Simulation summary

| crystal | case | method | remark | result |
|---|---|---|---|---|
| low-density a-InGaZnO4 model with ρ = 4.75 g·cm⁻³ | O atom (bonded to 2 In and 2 Zn; 2.73 Å from the defect) at an O vacancy (charge +2; the missing O was bonded to 1 In, 1 Ga and 1 Zn; nearest metals Zn at 1.7 Å, In at 2.3 Å, Ga at 2.3 Å, Ga at 3.3 Å and Zn at 3.5 Å) | r2SCAN | such values missed their lab check; a learned potential made the glass | C_Q(¹⁷O) 2.73 MHz; quadrupolar asymmetry parameter ηQ 0.30 |
| monoclinic ZrO2 | Co_Zr | DD-RSH-CAM | this method missed its lab check on levels | ZPL of the conduction-band-to-defect transition (initial charge state -1) 3.61 eV; Franck–Condon shift for electron capture at charge -1 1.24 eV; average phonon energy for electron capture in charge state -1 74 meV; HR factor S, lower limit (e⁻ capture, charge state -1) 16.7; configuration-coordinate crossing-point barrier for electron capture by the -1 charge state 1.14 eV; luminescence peak if a centre of charge -1 captures an electron radiatively 2.37 eV |